DFT results

trimolybdenum silicide in Pm3̄n, cubic, diffusion of interstitial iron by PBEsol on r2SCAN geometries -> Fe magnetic moment at the saddle point 0 μ_B